Calculated properties

Crystal; Symmetry; Case; measured; Theory; Result
FeSi2; P4/mmm; -1% uniaxial strain along [001]; -; r²SCAN; "density of states N(E) averaged over approximately EF ± 0.2 eV 0.379 states/eV per atom; Fermi-surface average of vF 2.594 10⁵ m/s; strain energy 1.744 meV/atom; tension-positive uniaxial stress -4.619 GPa"
monoclinic AlGa2InP4; C2/m; -; -; r²SCAN+SOC; density of states N(E) averaged over approximately EF ± 0.2 eV 0.298 states/eV per atom
tetragonal Ni2PtY3; P4/mmm; -; -; BEEF-vdW; density of states N(E) averaged over approximately EF ± 0.2 eV 0.670 states/eV per atom
tetragonal Al4AuCu3; P4/mmm; -; -; r²SCAN; density of states N(E) averaged over approximately EF ± 0.2 eV 0.270 states/eV per atom
Heusler MnCo2Si; Fm-3m; -1% biaxial strain in the (001) plane; unstrained MnCo2Si (L21, Fm-3m): ordered moment 3.6 μB (for Mn); LDA; "density of states N(E) averaged over approximately EF ± 0.2 eV 0.376 states/eV per atom; Fermi-surface average of vF 4.308 10⁵ m/s; spin polarization around the Fermi energy 61.37 %; largest local magnetic moment (spin contribution) 2.807 μ_B"
orthorhombic chromium tetraboride; Immm; -0.8% strain applied along the [100] axis; -; LDA; "density of states N(E) averaged over approximately EF ± 0.2 eV 0.090 states/eV per atom; strain energy 0.700 meV/atom; tension-positive uniaxial stress -3.852 GPa"
hexagonal Zn6ZrLu; P-6m2; -; -; HISS+SOC; density of states N(E) averaged over approximately EF ± 0.2 eV 0.323 states/eV per atom
tetragonal RhIrW2; P4/mmm; -; -; revTPSS; "density of states N(E) averaged over approximately EF ± 0.2 eV 0.442 states/eV per atom; Fermi-surface average of vF 7.385 10⁵ m/s"